First-principles data

DFT (r2SCAN) gives As substituting for Si at the (114)[1-10] symmetric tilt grain boundary in C11b MoSi2 (most stable site, one solute atom per 0.81 nm²) a minimum As-Mo distance from the solute of 2.51 angstrom, a minimum As-Si distance from the solute of 2.74 angstrom, a q_Bader of the As solute of -0.55 e and a V_Voronoi of the As solute of 14.9 Å^3.